crystal	case	method	remark	shortest Ru–H bond length [Å]	largest bonded Ru–H distance [Å]	shortest Ru–Ru bond [Å]	maximum bond distance r_max(Ru–Ru) [Å]	d(Ru–F_ads) [Å]
H-covered Ru(0001) (θ = 1 ML, fcc sites)	surface Ru atom (bonded to 2 H and 9 Ru, and to F of the adsorbate; level with the adsorbate-free surface's top heavy atom; one of 3 alike) beside reacted XeF2 (split into Xe (with no bond to the surface), F (on Ru) and HF (with H from the slab, with no bond to the surface)), θ = 0.99 nm⁻²	r²SCAN+rVV10	other products may be lower	1.90	1.91	2.60	2.74	2.23